r2SCAN+rVV10 run on tetragonal GaAlSb2 (No. 115), (112) face, terminated by GaAlSb2 over GaAlSb2 finished: direction-averaged surface stress (tensile positive) = 0.5 N/m